DFT results

MnFe3Pd2Pt2 (P4mm) (-3.6% uniaxial strain along [001]) was studied in r2SCAN, where its mean density of states in a window of roughly ±0.2 eV centred on EF equals 0.638 states/eV per atom, its spin polarization near the Fermi level equals -66.47 % and its highest spin magnetic moment among all atomic sites equals 4.131 Bohr magnetons.
Within PW91, a sheet of WTe2 is found to have a mean density of states in a window of roughly ±0.2 eV centred on EF of 0.165 states/eV per atom.
Within PBE+SOC, orthorhombic W2GeSi3 (Amm2) (-3% biaxial strain in the (100) plane) (remark: doubtful) is found to have a mean density of states in a window of roughly ±0.2 eV centred on EF of 0.087 states/eV per atom.
Within revPBE, hexagonal W4MoN5 (P-6m2) is found to have a mean density of states in a window of roughly ±0.2 eV centred on EF of 0.562 states/eV per atom.
Within rev-vdW-DF2, In2Al2N3Sb (P3m1) (-1% biaxial strain in the (0001) plane) is found to have a mean density of states in a window of roughly ±0.2 eV centred on EF of 0.143 states/eV per atom, a ΔE vs. the undeformed cell of 2.895 meV/atom and a mean in-plane stress σ∥ (positive = tensile) of -2.720 GPa.
Within PBEsol, PdCu5Sn2 (Pm) (+0.5% uniaxial strain along [100]) is found to have a mean density of states in a window of roughly ±0.2 eV centred on EF of 0.302 states/eV per atom, a ΔE vs. the undeformed cell of 0.157 meV/atom and a uniaxial stress (tension positive) of 0.534 GPa.
Within PBEsol, Ni2Cu3 (C2/m) (+2% biaxial strain in the (001) plane, other dimensions held) (remark: doubtful) is found to have a mean density of states in a window of roughly ±0.2 eV centred on EF of 0.793 states/eV per atom.
rhombohedral ZrMoN2 (R-3m) (+1.5% biaxial strain in the (10-10) plane) was studied in r2SCAN, where its mean density of states in a window of roughly ±0.2 eV centred on EF equals 0.523 states/eV per atom and its mean magnitude of the group velocity on the Fermi surface equals 4.776 10⁵ m/s.
Within LAK, antiperovskite ZnCNi3 (on the lattice of MgCNi3) is found to have a mean density of states in a window of roughly ±0.2 eV centred on EF of 0.728 states/eV per atom, a spin polarization near the Fermi level of -46.59 % and a highest spin magnetic moment among all atomic sites of 0.185 Bohr magnetons.
monoclinic Al5Co2MnPtAu (Pm) was studied in PBE, where its mean density of states in a window of roughly ±0.2 eV centred on EF equals 0.437 states/eV per atom, its spin polarization near the Fermi level equals -26.16 % and its highest spin magnetic moment among all atomic sites equals 1.593 Bohr magnetons.
Within PBE+D3(BJ), hexagonal VSSe (P-6m2) (no spin) is found to have a mean density of states in a window of roughly ±0.2 eV centred on EF of 1.022 states/eV per atom and an energy relative to the ferromagnetically initialized configuration of 33.93 meV per V atom.
trigonal NbMoN2 (P3m1) (+1.5% shear strain between [1-100] and [0001]) was studied in PBEsol, where its mean density of states in a window of roughly ±0.2 eV centred on EF equals 0.323 states/eV per atom.
monoclinic Ni4SiGe3 (Pm) (+2.4% shear strain between [001] and [100]) was studied in WC, where its mean density of states in a window of roughly ±0.2 eV centred on EF equals 0.285 states/eV per atom.
hexagonal NaSb (P6_3/mmc) (started as NiAs type) was studied in LDA (remark: doubtful), where its mean density of states in a window of roughly ±0.2 eV centred on EF equals 0.493 states/eV per atom and its mean magnitude of the group velocity on the Fermi surface equals 3.421 10⁵ m/s.
Within LDA, NiSi2 (Fm-3m) (-4.5% uniaxial strain along [001], other dimensions held) is found to have a mean density of states in a window of roughly ±0.2 eV centred on EF of 0.284 states/eV per atom and a mean magnitude of the group velocity on the Fermi surface of 6.370 10⁵ m/s.
orthorhombic TiNbO4 (Cmmm) (+1% biaxial strain in the (001) plane) was studied in PBEsol, where its mean density of states in a window of roughly ±0.2 eV centred on EF equals 0.531 states/eV per atom, its ΔE vs. the undeformed cell equals 2.365 meV/atom and its mean in-plane stress σ∥ (positive = tensile) equals 3.644 GPa.
In4N2PSb (Cm) (-1% biaxial strain in the (001) plane) was studied in BLYP, where its mean density of states in a window of roughly ±0.2 eV centred on EF equals 0.169 states/eV per atom.
orthorhombic IrCo5 (Amm2) (+2% biaxial strain in the (100) plane, other dimensions held) was studied in PBE, where its mean density of states in a window of roughly ±0.2 eV centred on EF equals 1.103 states/eV per atom, its spin polarization near the Fermi level equals -31.21 %, its highest spin magnetic moment among all atomic sites equals 1.784 Bohr magnetons, its ΔE vs. the undeformed cell equals 14.43 meV/atom and its mean in-plane stress σ∥ (positive = tensile) equals 9.732 GPa.
Within PBEsol, LaNiAl2 (Cmmm) (-0.75% biaxial strain in the (001) plane) (remark: doubtful: the k-mesh, or the interpolation on it, may be too coarse) is found to have a mean density of states in a window of roughly ±0.2 eV centred on EF of 0.789 states/eV per atom.
Within PBE, orthorhombic Ru2CTe (Pmn2_1) (-0.8% biaxial strain in the (001) plane) is found to have a mean density of states in a window of roughly ±0.2 eV centred on EF of 0.583 states/eV per atom, a ΔE vs. the undeformed cell of 1.461 meV/atom and a mean in-plane stress σ∥ (positive = tensile) of -1.809 GPa.
Within LDA, hexagonal MoHfTe4 (P-6m2) (on the lattice of MoReTe4) is found to have a mean density of states in a window of roughly ±0.2 eV centred on EF of 0.358 states/eV per atom.
rhombohedral AuBO2 (R-3m) was studied in revPBE (remark: doubtful), where its mean density of states in a window of roughly ±0.2 eV centred on EF equals 0.285 states/eV per atom.
Within WC, hexagonal WMoCo6 (P-6m2) is found to have a mean density of states in a window of roughly ±0.2 eV centred on EF of 0.897 states/eV per atom, a spin polarization near the Fermi level of -1.66 % and a highest spin magnetic moment among all atomic sites of 0.246 Bohr magnetons.
Within PBEsol, orthorhombic NiCdGa4Bi4 (C222) (at 1.5 GPa) is found to have a mean density of states in a window of roughly ±0.2 eV centred on EF of 0.491 states/eV per atom.
Within LDA, RhCu3 (Cmmm) (+0.75% biaxial strain in the (001) plane) is found to have a mean density of states in a window of roughly ±0.2 eV centred on EF of 0.725 states/eV per atom and a mean magnitude of the group velocity on the Fermi surface of 3.882 10⁵ m/s.
Within PBE, MnP-type NiSi (Pnma) (+3.38% shear strain between [100] and [010]) is found to have a mean density of states in a window of roughly ±0.2 eV centred on EF of 0.289 states/eV per atom, a ΔE vs. the undeformed cell of 5.474 meV/atom and a tangential stress of 4.238 GPa.
tetragonal TiTaNb2N4 (P4/mmm) was studied in SCAN, where its mean density of states in a window of roughly ±0.2 eV centred on EF equals 0.436 states/eV per atom.
Within PBEsol, rhombohedral CrMn3Ge4 (R3) (-2.4% uniaxial strain along [0001]) is found to have a mean density of states in a window of roughly ±0.2 eV centred on EF of 0.752 states/eV per atom, a spin polarization near the Fermi level of 16.99 % and a highest spin magnetic moment among all atomic sites of 1.984 Bohr magnetons.
delta′-LiAl3 (Pm-3m) (+1.5% uniaxial strain along [111]) was studied in r2SCAN, where its mean density of states in a window of roughly ±0.2 eV centred on EF equals 0.294 states/eV per atom, its mean magnitude of the group velocity on the Fermi surface equals 12.50 10⁵ m/s, its ΔE vs. the undeformed cell equals 0.902 meV/atom and its uniaxial stress (tension positive) equals 1.480 GPa.
PbTiCSn (Pmm2) was studied in PBEsol, where its mean density of states in a window of roughly ±0.2 eV centred on EF equals 0.598 states/eV per atom.
Within r2SCAN, tetragonal Mo4N3 (I4/mmm) is found to have a mean density of states in a window of roughly ±0.2 eV centred on EF of 0.884 states/eV per atom.
Within revTPSS, CuTlF4 (R-3m) is found to have a mean density of states in a window of roughly ±0.2 eV centred on EF of 0.569 states/eV per atom, a spin polarization near the Fermi level of -76.55 % and a highest spin magnetic moment among all atomic sites of 0.424 Bohr magnetons.